{"formula": "Rb₂Sr₂Ir₂O₉", "sg": "P-6m2", "xc": "DFT-r2SCAN", "remark": "the magnetic order is undecided", "total magnetic moment per atom [μB per atom]": 0.00}
{"formula": "Ba₃Cu₂Cd₄Ge₆", "sg": "I4/mmm", "xc": "DFT-r2SCAN", "total magnetic moment per atom [μB per atom]": 0.00}
{"formula": "TlVCl₃", "sg": "P6₃/mmc", "xc": "r²SCAN+U", "total magnetic moment per atom [μB per atom]": 0.00}
{"formula": "HSBr", "sg": "P2₁", "xc": "DFT-HSE06", "calculated band gap [eV]": 2.67}